Crystal; Space group; System; Method; Average outward displacement of the defect's nearest neighbors [Å]; Maximum atomic displacement in the host lattice [Å]
MoSe2Te2W; P-6m2, No. 187; neutral selenium-site vacancy (VSe), 24 atoms per supercell; rev-vdW-DF2; -0.068; 0.079